crystal, symmetry, method, D(E) averaged from about 0.4 eV below to about 0.4 eV above E_F [states/eV per atom], relative energy vs. the Cm ordering with 100% heteroatomic pairs [meV atom⁻¹]
triclinic ZnAuAg3, P1, GGA-PBEsol, 0.263, 13.02